With DFT-r2SCAN, we obtain for Os3PuB2 (P6/mmm) a sizes of spin moments (with spin-orbit coupling, Pu) of 4.23 μB. With r2SCAN+rVV10, we obtain for PuScCs2Br6 (Fm-3m) a sizes of spin moments (with spin-orbit coupling, Sc) of 0.66 μB, a sizes of spin moments (with spin-orbit coupling, Pu) of 5.25 μB and a net spin moment (with spin-orbit coupling) of 6.86 μB per formula unit. Calculations on PuAc3Rb4O8 (R-3m) with DFT-r2SCAN yield a sizes of spin moments (with spin-orbit coupling, Pu) of 4.28 μB and a net spin moment (with spin-orbit coupling) of 4.85 μB per formula unit. With r2SCAN+U, we obtain for IrMnMg2O6 (R3) a sizes of spin moments (with spin-orbit coupling, Mn) of 3.14 μB, a sizes of spin moments (with spin-orbit coupling, Ir) of 0.55 μB and a net spin moment (with spin-orbit coupling) of 2.19 μB per formula unit. With r2SCAN+U, we obtain for VTaBa2O6 (I4/mmm) a sizes of spin moments (with spin-orbit coupling, V) of 1.51 μB. Calculations on CeCm2O6 (P-3m1) with DFT-r2SCAN yield a sizes of spin moments (with spin-orbit coupling, Cm) of 5.65 μB and a net spin moment (with spin-orbit coupling) of 11.63 μB per formula unit. Calculations on MoAc2SbO8 (P-1) with r2SCAN+U yield a sizes of spin moments (with spin-orbit coupling, Mo) of 0.51 μB. Calculations on UTlK2Te4 (P2/m) with r2SCAN+rVV10 yield a sizes of spin moments (with spin-orbit coupling, U) of 1.87 μB. With r2SCAN+rVV10, we obtain for PuCdRbSe3 (Cmcm) a sizes of spin moments (with spin-orbit coupling, Pu) of 4.69 μB. With DFT-r2SCAN, we obtain for NpPS (Cm) a sizes of spin moments (with spin-orbit coupling, Np) of 3.38 μB. Calculations on InAuEu (Pnma) with DFT-r2SCAN yield a sizes of spin moments (with spin-orbit coupling, Eu) of 6.79 μB. With r2SCAN+rVV10, we obtain for U3NbSb5 (P63/mcm) a sizes of spin moments (with spin-orbit coupling, U) of 2.31 μB. With r2SCAN+U, we obtain for Co2BiBP2O10 (P2_1/m) a sizes of spin moments (with spin-orbit coupling, Co) of 2.63 μB. Calculations on Ni3PdPt3 (R-3) with DFT-r2SCAN yield a sizes of spin moments (with spin-orbit coupling, Ni) of 0.97 μB, a sizes of spin moments (with spin-orbit coupling, Pd) of 0.25 μB, a sizes of spin moments (with spin-orbit coupling, Pt) of 0.31 μB and a net spin moment (with spin-orbit coupling) of 3.85 μB per formula unit. With DFT-r2SCAN, we obtain for AuPt4Fe5 (P4/mmm) a sizes of spin moments (with spin-orbit coupling, Fe) of 3.25 μB, a sizes of spin moments (with spin-orbit coupling, Pt) of 0.39 μB and a net spin moment (with spin-orbit coupling) of 17.26 μB per formula unit. With r2SCAN+U, we obtain for PuBa2O5 (C2/c) a sizes of spin moments (with spin-orbit coupling, Pu) of 1.83 μB.